{"compound": "Hg2SSe", "space_group": "P-4m2, #115", "system": "-0.5% equibiaxial strain in (001)", "method": "revPBE", "remark": "doubtful: it includes the strain energy of another functional's geometry", "strain-induced change in total energy [meV per atom]": 0.745}
{"compound": "potassium cobalt oxide KCoO2", "space_group": "Cmme, #67", "system": "+3% equibiaxial strain in (001)", "method": "DFT-LDA", "net magnetization [μB per atom]": 0.0}
{"compound": "barium titanium lead oxide Ba2TiPbO6", "space_group": "Fm-3m, #225", "method": "DFT (PBEsol)", "remark": "doubtful", "orientationally averaged effective hole mass (harmonic average) [mₑ]": 1.094}
{"compound": "SnSiO4", "space_group": "Pc", "system": "+1% uniaxial strain along [010]", "method": "r2SCAN meta-GGA", "remark": "doubtful", "orientationally averaged effective hole mass (harmonic average) [mₑ]": 5.292}
{"compound": "sodium tin nitride NaSnN", "space_group": "P63mc, #186", "method": "DFT (PBEsol)", "computed lowest direct band-gap energy E_dir [eV]": 1.369}
{"compound": "GeSO3", "space_group": "P21/m", "method": "DFT (PBEsol)", "remark": "without LO-TO splitting", "ω_max(Γ) [cm-1]": 907}
{"compound": "SnSi2Ge3", "space_group": "I-4m2, #119", "system": "+1% equibiaxial strain in (001)", "method": "GFN1-xTB (tight binding)", "min. optical phonon freq. at Γ (imag. as negative) [cm-1]": 47.80}
{"compound": "rhenium iron arsenide ReFeAs", "space_group": "P-62m, #189", "method": "r2SCAN meta-GGA", "net magnetization [μB per atom]": 0.4}
{"compound": "zirconium(IV) sulfide", "system": "sheet, in the PtS2 lattice", "method": "DFT (PBEsol)", "E_vac − E_VBM [eV]": 6.1}
{"compound": "pre-perovskite PbTiO3", "space_group": "I4/m", "system": "-0.75% biaxial strain in the (110) plane", "method": "DFT (PBE)", "CBM effective mass [mₑ]": 1.13}
{"compound": "GeSi5N8", "space_group": "Pm, #6", "system": "uniaxial [001] strain of +2.4%", "method": "DFT (PBEsol)", "unit-cell parameter a [Å]": 7.663, "lattice parameter b [Å]": 2.930, "length of lattice vector c [Å]": 7.888, "mass density [g/cm3]": 3.543, "average nearest-neighbor distance [Å]": 1.748, "minimum first-shell coordination distance d_min of N [Å]": 1.731}
{"compound": "Na6Cr2O8BrCl", "space_group": "P4mm, #99", "system": "in the Ag6Cr2O8BrCl lattice", "method": "DFT-LDA", "average nearest-neighbor distance [Å]": 1.993, "⟨d⟩ from the Na site to its 6 NNs [Å]": 2.482}
{"compound": "t-zirconium dioxide", "system": "-3.6% equibiaxial strain in (001)", "measured": "ZrO2 (tetragonal, P42/nmc): smallest direct gap = 5.87 eV (film, nanostructure, 5 nm layers in Al2O3 nanolaminate, Al2O3 absorption subtracted, optical transmission and reflection)", "method": "HSE06 hybrid DFT", "computed lowest direct band-gap energy E_dir [eV]": 6.113}
{"compound": "hafnium tin sulfide HfSnS4", "system": "sheet", "method": "RPBE", "electron affinity (EA) [eV]": 6.1}
{"compound": "vanadium cobalt palladium silicide VCo2PdSi2", "space_group": "P21/m, #11", "system": "in the VCo2NiSi2 lattice", "method": "DFT-LDA", "average DOS within approximately ±0.4 eV of the Fermi level [states/eV per atom]": 0.815}
{"compound": "wurtzite aluminum antimonide", "measured": "AlSb (F-43m): smallest direct gap = 2.22 eV (300 K, optical)", "method": "PBE0", "computed lowest direct band-gap energy E_dir [eV]": 2.333}
{"compound": "lanthanum yttrium oxide La4Y2O9", "space_group": "C2/m, #12", "system": "-1.5% equibiaxial strain in (100)", "method": "MACE-MPA-0+D3(BJ) (machine-learned potential)", "strain-induced change in total energy [meV per atom]": 3.402, "average in-plane stress (tensile positive) [GPa]": -2.513}
{"compound": "rubidium indium sulfide RbInS2", "space_group": "I4/mcm, #140", "method": "MACE-MPA-0 (machine-learned potential)", "bulk modulus [GPa]": 22}
{"compound": "In4As3Sb", "space_group": "Pmm2, #25", "method": "GFN1-xTB (tight binding)", "V/N [Å³/atom]": 30}
{"compound": "niobium vanadium nitride Nb4VN5", "space_group": "I4/mmm, #139", "method": "DFT (PBE)", "V/N [Å³/atom]": 10}
{"compound": "titanium chromium nitride TiCr3N2", "space_group": "Imm2, #44", "method": "DFT (PBEsol)", "remark": "doubtful: this method may have relaxed the cell to another structure than the given one", "average DOS within approximately ±0.2 eV of the Fermi level [states/eV per atom]": 0.839}
{"compound": "manganese chromium oxide Mn2Cr3O8", "space_group": "P63mc, #186", "method": "PBE+U", "net magnetization [μB per atom]": 1.2}
{"compound": "copper niobium oxide CuNbO3", "space_group": "Cc, #9", "method": "MACE-MPA-0+D3(BJ) (machine-learned potential)", "min. optical phonon freq. at Γ (imag. as negative) [cm-1]": 58.77}
{"compound": "ZrSeTe", "system": "sheet, in the MoSeTe lattice", "method": "PET-OMAD-S (machine-learned potential)", "min. optical phonon freq. at Γ (imag. as negative) [cm-1]": 56.44}